{"compound": "SiPh(OMe)3 adsorbed on dried amorphous SiO2, with strained, exposed Si and 1.4 free OH per nm²", "system": "coverage 0.69 per nm², reacted: split into SiC8H11O2 (on O) and CH3O (on Si), 1 Si-O bond opened", "method": "rev-vdW-DF2//r2SCAN+rVV10", "remark": "the same calculation in r2SCAN+rVV10 missed its lab check; one small patch, and a learned potential made the glass; the surface is metastable, as it has a lower form; other products may be lower", "reactive adsorption energy from the gas (negative if exothermic) [eV]": -1.91}
{"compound": "acetic acid adsorbed on Si(111), with one H on each top Si atom", "system": "coverage 0.87 per nm², reacted: C2H5O2 (with H from the surface, on Si)", "method": "ωB97M-V//r2SCAN+rVV10", "remark": "not checked against measurements; other products may be lower", "reactive adsorption energy from the gas (negative if exothermic) [eV]": -1.10}